DFT results

CuPt-ordered InAlP2, (11-20) surface, 4.0 Å slab | GGA-PBE | electron affinity χ 3.66 eV
Ga2AlSb3 [Imm2], (100) surface, 4.3 Å film | PBEsol+D3(BJ) | electron affinity χ 3.63 eV
low cristobalite (silicon(IV) oxide), (001) surface, 8.9 Å slab | GGA-PBE | electron affinity χ 4.58 eV [expt.: SiO2 (phase not stated): electron affinity 0.9 eV]
rocksalt silver monochloride, (001) surface, 14.0 Å slab | PBE+D3 | electron affinity χ 4.51 eV [expt.: AgCl (Fm-3m): electron affinity 3 eV]
dilithium oxide [Fm-3m], (111) surface, 8.0 Å slab | r²SCAN | electron affinity χ 0.74 eV
zincblende aluminium arsenide, (110) surface, 6.1 Å slab | r²SCAN | electron affinity χ 5.03 eV [expt.: AlAs (F-43m): electron affinity 3.5 eV (approximate value)]
chalcopyrite CuTlSe2, (110) surface, 4.1 Å slab | WC | electron affinity χ 4.72 eV
beta-trisilicon tetranitride [P63/m], (0001) surface, 7.3 Å slab | HSE06@PBE | electron affinity χ 3.40 eV [expt.: Si3N4 (amorphous): electron affinity 2 eV]
InBPSb [P3m1], (11-20) surface, 5.9 Å slab | GGA-PBE | electron affinity χ 4.58 eV
Pb5SSe4 [Immm], (100) surface, 8.7 Å film | HSE | electron affinity χ 3.45 eV
PtPdSe4 [P21/c], (010) surface, 11.8 Å slab | GGA-PBEsol | electron affinity χ 4.45 eV
Mg3ZnO4 [C2/m], (010) surface, 4.5 Å slab | GGA-PBE | electron affinity χ 3.71 eV